Within PBEsol ΔSCF on r2SCAN+rVV10 geometries, a C atom (in CH3; bonded to 3 H, and to Si of the surface) of reacted AlMe3 (split into C2H6AlCl (with Cl from the slab, with no bond to the surface) and CH3 (on Si)) on α-cristobalite SiO2(101) slab with a surface Cl density of 4.9 atoms/nm² (surface coverage 0.61 nm⁻²) (remark: not checked against measurements; other products may be lower) is found to have a core-level C 1s binding-energy shift (relative to C bonded to 3 H and Al in gaseous AlMe3) of 0.13 eV.